First-principles data

Crystal; Space group; System; Functional; Remark; Result
Mo3Ti; #71; -; r2SCAN; -; "density of states within about 0.2 eV of the Fermi level 0.620 states/eV per atom; mean Fermi velocity 5.154 10⁵ m/s"
C4Ti3W(100) slab; #139; 6.4 Å film; r2SCAN+SOC; -; density of states within about 0.2 eV of the Fermi level 0.231 states/eV per atom
CuF3Tl(100) slab; #140; 11.9 Å film; PBEsol; -; density of states within about 0.2 eV of the Fermi level 0.259 states/eV per atom
B4HfTa(11-20) slab; #191; 9.3 Å film; r2SCAN; -; density of states within about 0.2 eV of the Fermi level 0.149 states/eV per atom
La2RhSe(11-20) slab; #166; 6.2 Å film; r2SCAN; doubtful: the average over energy may be far from the value at the Fermi level itself, and can even change the other way; density of states within about 0.2 eV of the Fermi level 0.743 states/eV per atom
PdSn(10-10) slab; #194; 10.6 Å film; HSE06; -; density of states within about 0.2 eV of the Fermi level 0.402 states/eV per atom
Al2CoFe(110) slab; #225; 6.0 Å film; HISS; -; "density of states within about 0.2 eV of the Fermi level 0.146 states/eV per atom; spin polarisation near the Fermi level 46.14 %; largest spin moment on one atom 3.157 μB"
AgSi2SrZn(100) slab; #119; 8.5 Å film; PBEsol; -; density of states within about 0.2 eV of the Fermi level 0.372 states/eV per atom